Calculated properties

ZnAg6Ca2 (No. 164) was studied in r2SCAN+rVV10, where its D(E) averaged from about 0.4 eV below to about 0.4 eV above E_F equals 0.342 states/eV per atom.
Within HSE06, neutral antisite Cu on the Pt sublattice (Cu(Pt)) in InCuPt2 (No. 139) (32-atom cell) is found to have a D(E) averaged from about 0.4 eV below to about 0.4 eV above E_F of 0.218 states/eV per atom.
As measured, MnGaGe (P4/nmm) has an ordered moment of 1.66 μB (Cu2Sb type, for Mn, M(I) site). MnGaGe (P4/nmm) was studied in HSE06, where its D(E) averaged from about 0.4 eV below to about 0.4 eV above E_F equals 0.257 states/eV per atom, its spin polarisation in the vicinity of the Fermi level equals -5.24 % and its maximum site-projected spin moment equals 4.011 Bohr magnetons.
Within r2SCAN, a neutral Pt vacancy in VFePtPd (I-4m2) (32-atom cell) (remark: doubtful) is found to have a D(E) averaged from about 0.4 eV below to about 0.4 eV above E_F of 0.737 states/eV per atom, a spin polarisation in the vicinity of the Fermi level of -59.79 %, a total spin moment m_s of the cell of 8.7 Bohr magnetons and a maximum site-projected spin moment of 3.187 Bohr magnetons.